Calculated properties

r2SCAN+rVV10 predicts that a single Ru adatom at a close-packed step of fcc Co(100) (remark: this method missed its lab check on metal adatoms; the adatom is metastable, as it's lower once it enters or rearranges the surface) has an adsorption energy at the step's foot, from the free atom (negative if bound) of -5.739 eV.
rev-vdW-DF2 gives AlHF_ads → AlF_ads + H_ads on aluminum-terminated Al3Ti(110) (remark: this method puts whole depositions too far uphill) a reaction energy (each species adsorbed separately) of 0.14 eV.
ωB97M-V//ωB97X-D3(BJ) predicts that the gas-phase dissociative electron attachment e⁻ + CoH2Cl → CoHCl⁻ + H (remark: not checked against measurements; unsure, as CCSD(T) disagrees; a ground state's spin is unsure; a species has a lower, rearranged form) has a thermochemical threshold energy at 0 K of -1.40 eV.
HSE06 predicts that a hydrogen–vacancy defect pair (H(i)–Va(Al)) in rhombohedral perovskite lanthanum aluminum oxide (ground-state structure at each charge state q) (remark: rough, as the host's stress is far from linear; not checked against measurements) has a relaxation volume (charge -2, Fermi level at the valence band top) of 7.5 Å³, a relaxation volume (charge -2, Fermi level at the conduction band bottom) of 10.4 Å³, a slope of the formation energy with tensile biaxial strain in the (001) plane (charge -2, Fermi level at the valence band top) of -156 meV/%, a slope of the formation energy with tensile strain under uniaxial stress along [100] (charge -2, Fermi level at the valence band top, minimum over orientations) of -70 meV/% and a slope of the formation energy with tensile strain under uniaxial stress along [100] (charge -2, Fermi level at the valence band top, maximum over orientations) of -9 meV/%.
optB88-vdW//r2SCAN+rVV10 predicts that the reaction [C4H4N]* + HfCp(NMe2)3 → NMe2* + [C4H4N]Hf(C5H5)(NMe2)2 (HfCp(NMe2)3 = (cyclopentadienyl)tris(dimethylamido)hafnium) at a full inhibitor layer of pyrrole (bound by pyrrole + OH* → C4H4N* + H2O; 3.3 per nm²), less one molecule per cell, on amorphous HfO2 with 6.7 OH/nm² (surface cell area 1.19 nm²) (remark: not checked against measurements; one patch of a glass that a learned potential made) has a reaction energy (from the separated reactants to the adsorbed products) of -1.43 eV and a reaction energy (from the separated reactants to the separated products) of -0.06 eV.
ωB97M-V//ωB97X-D3(BJ) gives the gas-phase dissociation W(OMe)2⁻ → W(OMe)⁻ + OCH3 (remark: not checked against measurements; the ion is at best metastable) a dissociation energy at 0 K of 4.41 eV.
LAK on r2SCAN geometries gives a Ga atom (neighbours O at 1.79, 1.82 and 1.88 Å; nearest metal Zn at 3.10 Å; 1.86 Å from the defect) with the most spin in its sphere at an O vacancy (charge +1; the missing O was bonded to 1 In, 1 Ga and 2 Zn; nearest metals Ga at 1.9 Å, Zn at 2.0 Å, In at 2.5 Å, Zn at 2.6 Å and Zn at 3.3 Å) in amorphous InGaZnO4 (remark: not checked against measurements; a learned potential made the glass; it may ionize in a larger cell; the isotropic part lacks core polarization; this form is never the stable one in HSE06) an isotropic ⁶⁹Ga hyperfine coupling of 1177 MHz, a principal ⁶⁹Ga hyperfine value (smallest in size) of 1121 MHz, a principal ⁶⁹Ga hyperfine value (middle in size) of 1124 MHz and a principal ⁶⁹Ga hyperfine value (largest in size) of 1286 MHz.
HSE06 predicts that near-interface H interstitial in Al2O3/Si(001) (0.2 Å into the Si from interface 2, the lower (001) face of Si against Al2O3, bonded to 1 O at charge +1, bonded to 1 Si at charge -1) (remark: one site in one model; one charge is only metastable; not converged with the cell's size; its depth differs with its charge; this method missed its lab check) has a transition level above valence band of Si (+1/0) of 1.16 eV, a transition level below conduction band of Si (+1/0) of -0.04 eV, a transition level above valence band of amorphous Al2O3 (+1/0) of 4.59 eV and a transition level below conduction band of amorphous Al2O3 (+1/0) of 0.85 eV.